Calculated properties

| Formula | Symmetry | Case | Theory | Result | experimental value |
|---|---|---|---|---|---|
| AgCuF6 | R-3 | Zn substituting for Cu, 1 in 4 | r2SCAN meta-GGA | lattice parameter a 5.041 Å; unit-cell parameter c 13.71 Å; mean distance between the dopant and its 6 nearest neighbours 1.960 Å; volumetric strain based on volume per atom 0.734 % | - |
| CoSr2O2Cl2 | I4/mmm | Al substituting for Co (Al_Co), site fraction 1/5 | r2SCAN meta-GGA | lattice parameter a 4.040 Å; unit-cell parameter c 15.22 Å; mean distance between the dopant and its 4 nearest neighbours 1.851 Å; volumetric strain based on volume per atom -0.026 % | - |
| ZrLaSbO6 | P312 | - | HSE06 hybrid DFT | lattice parameter a 5.401 Å; unit-cell parameter c 5.146 Å | - |
| SnPtCa | P31m | - | r2SCAN meta-GGA | lattice parameter a 7.402 Å; unit-cell parameter c 4.185 Å | - |
| Al3InSc4N8 | R3m | Mg substituting for Sc (Mg_Sc) (site 2 of 4), doped with 25% magnesium | r2SCAN meta-GGA | lattice parameter a 3.071 Å; unit-cell parameter c 60.34 Å; mean distance between the dopant and its 6 nearest neighbours 2.225 Å; volumetric strain based on volume per atom -0.922 % | - |
| MgSiO3 post-perovskite | Cmcm | Pb substituting for Si, 16.7% Pb | HSE06 hybrid DFT | lattice parameter a 2.775 Å; lattice constant b 9.284 Å; unit-cell parameter c 6.868 Å; mean distance between the dopant and its 6 nearest neighbours 2.094 Å; volumetric strain based on volume per atom 9.489 % | - |
| ordered GaTe0.5S0.5 | Cm | Zn substituting for Ga (Zn_Ga) (site 1 of 6), site fraction 1/18 | r2SCAN+D3(BJ) | lattice parameter a 16.34 Å; lattice constant b 3.872 Å; unit-cell parameter c 10.46 Å; volumetric strain based on volume per atom -1.038 % | - |
| V2ZnO6 | C2 | - | DFT (PBEsol) | lattice parameter a 9.783 Å; lattice constant b 3.599 Å; unit-cell parameter c 6.737 Å; volumetric mass density 3.717 g/cm3; avg. NN distance rNN 1.737 Å; angle between the a and c axes of the conventional cell 97.44 deg | density 4350 kg/m³, or 4.35 g/cm³ |